r2SCAN gives Pa3ZrS4 (Pm-3m) (wavelength: 633, thickness: 10) a CIELAB b* of -1, a C*_ab of 13, a solar absorptance of a flat surface of 43 %, a light transmittance τ_v for a 10-nm-thick layer of 41 % and a spectral bandwidth of optical hyperbolicity of 0.00 eV.